Computed values

Zr2RuPt3Si4 (P-4m2), neutral missing Pt atom (5-fold site), relative to the pure elements, supercell of 30 atoms by PET-OMat-S (machine-learned potential) → energy of formation 2.82 eV
Fe3Co2Pt4Ni (Pmm2) by r²SCAN → lowest zone-center optical phonon frequency (negative if imaginary) -77.57 cm⁻¹
Mg8Bi (I4/mmm), neutral missing Mg atom (next to 2 Bi and 10 Mg), Mg-rich environment, 72 atoms per supercell by PET-OMat-S (machine-learned potential) → energy of formation 0.54 eV
B-V2O5 (C2/c), C dopant on an O site (site 1 of 3), 10% C doping by r²SCAN → total spin magnetic moment of the cell 2 Bohr magnetons, largest atomic spin magnetic moment 0.865 Bohr magnetons